Calculated properties

Crystal, Case, Functional, Remark, Result
a free-standing (100) film of 6 cation layers cut from polar orthorhombic (Pca21) Hf0.5Zr0.5O2, "polar axis c, Hf and Zr in alternate planes, 1×2 cell, bare, doped with 2 Dy for Hf and 1 O vacancy per 51 Å² cell, dopants in the second cation layer at the face with the lower vacuum level before doping", r2SCAN on r2SCAN+rVV10 geometries, not checked against measurements; the doped film is only metastable, solution energy (taking up bixbyite Dy2O3 and giving off monoclinic HfO2) 0.559 eV per Dy; change on doping in the vacuum-level step (face with the higher vacuum level before doping minus face with the lower vacuum level before doping) 0.37 eV
"hydroxylated monoclinic HfO2(001), with 7.6 bridging OH per nm²", "Hf atom (in Cl2HHfO; bonded to O and 2 Cl, and to 3 O of the surface) of the adsorbed product of the step O-HfCl3* + H2O → O-HfCl2(OH)* + HCl (earlier: HfCl4 binds at O-H and loses Cl as HCl), coverage 0.95 per nm²", HSE06 ΔSCF on r2SCAN+rVV10 geometries, "its lab check passed, but had no case like this; its calibration, in a metal, may not carry over; the product may have lower forms; less sure for a transition metal in a compound", "core-level Hf 4f7/2 binding energy (from the vacuum level of the adsorbate-free surface, calibrated to one measured line) 21.91 eV"
amorphous In-Ga-Zn oxide (In:Ga:Zn = 1:1:2), "In atom (bonded to 5 O; to 6 O without the defect; 2.27 Å from the defect) at an O vacancy (charge +2; the missing O was bonded to 2 In, 1 Ga and 1 Zn; nearest metals In at 2.3 Å, Zn at 2.5 Å, Ga at 2.8 Å, In at 2.8 Å and Ga at 3.0 Å)", HSE06 on r2SCAN geometries, "such values missed their lab check, which had only other elements; a learned potential made the glass", quadrupole coupling C_Q of ¹¹⁵In 229 MHz
clean (101) facet of anatase-phase TiO2, "ordered monolayer of the thiol C6H5F9S (R-SH → RS* + H*, R = 1H,1H,2H,2H-perfluorohexyl, H* on a surface anion), 3.45 molecules per nm², 2 per cell", BEEF-vdW on rev-vdW-DF2 geometries, "not checked against measurements; protons moved, so the layer isn't quite the equation's product", "reaction energy per molecule (from the uncoated surface and the gas, negative if favourable) -1.05 eV"